HfSiO4 [I41/amd], Mn on Hf's site, charge -2, spin 5/2, about D2d symmetry, nucleus: O with 1 Si at 1.60 Å, 1 Hf at 2.15 Å and 1 Mn at 2.17 Å, 2.17 Å from the atom with the most spin, mean of 4 alike / HSE06 hybrid DFT / net p-electron spin within the atom's projector augmented-wave sphere: 0.013 electrons
rutile GeO2 [P42/mnm, #136], technetium-for-germanium substitution, charge +1, spin 1, about C2h symmetry, nucleus: O with 2 Ge at 1.88 to 1.92 Å and 1 Tc at 1.94 Å, 1.94 Å from the atom with the most spin, mean of 2 alike / HSE06 hybrid DFT (remark: the ground state is unsure) / net p-electron spin within the atom's projector augmented-wave sphere: 0.058 electrons
HfZrO4 [Pc, #7], yttrium-for-zirconium substitution, polar orthorhombic phase, Hf and Zr in alternate (001) planes, charge +1, spin 1, about C1 symmetry, nucleus: O with 2 Hf at 2.06 to 2.34 Å, 1 Zr at 2.18 Å and 1 O at 2.34 Å, 2.93 Å from the atom with the most spin / HSE06 hybrid DFT (remark: a lower, rearranged state exists) / net p-electron spin within the atom's projector augmented-wave sphere: 0.288 electrons
α-Al2O3 [R-3c, #167], interstitial silver atom, charge 0, spin 1/2, about C3 symmetry, nucleus: O with 3 Al at 1.80 to 1.90 Å and 1 Ag at 2.22 Å, 2.46 Å from the atom with the most spin, mean of 3 alike / HSE06 hybrid DFT (remark: this charge is never the stable one) / net p-electron spin within the atom's projector augmented-wave sphere: 0.074 electrons